amorphous In-Ga oxide (In:Ga = 1:1), O atom (bonded to 1 In and 2 Ga; 3.81 Å from the defect) at interstitial H (charge -1; as H on metal; nearest metals In at 1.7 Å, Ga at 2.7 Å, In at 2.8 Å, Ga at 2.8 Å and Ga at 3.4 Å) by r²SCAN (remark: not checked against measurements; a learned potential made the glass; usually not the lowest form at this charge; without the cell's charged background, about 0.2 eV higher per unit of positive charge; with the core hole its sign may differ) => initial-state O 1s binding energy relative to the average for oxygen in the defect-free film 0.10 eV, defect-induced initial-state shift in the O 1s binding energy of the same atom 0.00 eV
interstitial H close to the interfaces between SiO2 and both polar basal faces of 4H-SiC (model 3), 2.0 Å into the amorphous SiO2 from interface 2, the C face, (000-1), of 4H-SiC against SiO2, bonded to 1 C at charge +1, bonded to 1 C at charge -1 by TASK (remark: one site in one model; shallow levels aren't counted; includes a wider rearrangement of the stack; its depth differs with its charge) => most stable defect charge state at the valence-band edge of 4H-SiC 1 e, stable defect charge in the n-type limit (E_F = E_CBM) of 4H-SiC -1 e
AlOs (space group Pm-3m, No. 221), vanadium diffusing by the vacancy mechanism, starting from V on Os's site and a vacancy of Os, whose lowest pair has V moved to Al's site by RPBE on r2SCAN geometries (remark: not checked against measurements; the host rearranges differently round the pair and the lone vacancy) => binding energy of the solute–vacancy pair (positive values mean binding) 0.58 eV
alpha-cristobalite SiO2 (101) surface carrying 4.9 × 10¹⁴ single silanols/cm², band of the bend of CH bonded to two C and Hf (mixed with the C-C stretch of CH bonded to two C and Hf; the 3rd highest in wavenumber of 5 such; 8 modes per cell) at the reacting site after the step O-Hf(C5H5)2Cl* + H2O → O-Hf(C5H5)2(OH)* + HCl (earlier: HfCp2Cl2 binds at O-H and loses Cl as HCl), 1.6 nm² cell by r2SCAN+rVV10 (remark: such values missed their lab check in r2SCAN+rVV10; the product may have lower forms) => minimum harmonic wavenumber among the band's modes 1032 cm⁻¹, max. harmonic freq. in the band 1098 cm⁻¹, harmonic vibrational frequency for an electric field normal to the surface 1084 cm⁻¹, harmonic vibrational frequency (E ∥ surface) 1063 cm⁻¹
O vacancy near the interface of ZrO2/SiO2 on Si(001), 2.8 Å into the amorphous ZrO2 from interface 3, the second interface of SiO2 with ZrO2, at a site bonded to 4 Zr by TASK (remark: one site in one model; shallow levels aren't counted; the defect moves or rebonds away from this site; a lower structure may be missing) => stable defect charge at E_F − E_V = 0, with E_V that of Si 2 e, equilibrium charge state at E_F = E_C in Si 0.00 e
W on Si's site near the interface of pseudomorphic Si0.75Ge0.25 on Si(001), 2.1 Å into the Si0.75Ge0.25 from interface 1, at a site bonded to 4 Si by HSE06 (remark: one site in one model) => ε(0/-1) − E_VBM, Si0.75Ge0.25 0.80 eV, E_C − E_t (0/-1, Si0.75Ge0.25) 0.11 eV, E_t − E_v (0/-1), Si 1.06 eV, trap depth below the Si conduction band, 0/-1 transition 0.06 eV
orthorhombic-phase (100) Hf0.5Zr0.5O2 on top of a-SiO2, O atom (bonded to 1 Si at 1.70 Å, 1 Hf at 2.11 Å and 1 Zr at 2.24 Å; 2.4 Å from the defect's centre; 0.4 Å into the orthorhombic Hf0.5Zr0.5O2 from the interface) at an O vacancy with 2 La in place of Zr and Hf beside it (charge 0; 0.8 Å into the orthorhombic Hf0.5Zr0.5O2 from the interface) in a stack by HSE06 ΔSCF (remark: atoms' shifts narrowly missed their lab check; one small model of the interface; the alloy is an ordered stand-in) => ΔBE O 1s vs. the mean reference line in pristine orthorhombic Hf0.5Zr0.5O2 1.16 eV
an interstitial H2 molecule in amorphous InGaZnO4, mean over sites beside voids by HISS + transition-state theory with r2SCAN prefactors (remark: a learned potential made the glass; not checked against measurements) => log10 of the lowest-barrier hop's rate per second, charge 0, H2 moving to another site, at 100 °C 1.4, log10 of the lowest-barrier hop's rate per second, charge 0, H2 moving to another site, at 250 °C 4.6, log10 of the lowest-barrier hop's rate per second, charge 0, H2 moving to another site, at 400 °C 6.4